Calculations on AgNbO3/LaGaO3 on AgNbO3(001) with a dielectric-dependent hybrid + SOC yield a valence band offset of AgNbO3 with respect to LaGaO3 of 0.867 eV, a theoretical bandgap of AgNbO3 of 2.263 eV and a theoretical bandgap of LaGaO3 of 5.689 eV. Calculations on C2/m CuAl(10-1) on P-3m1 BaMg2Sb2(0001) with r²SCAN+rVV10 with HSE06 band edges (remark: this method failed a lab check: a barrier's change between two metals on one substrate) yield an n-type SBH of 0.41 eV and a p-type SBH of 0.75 eV.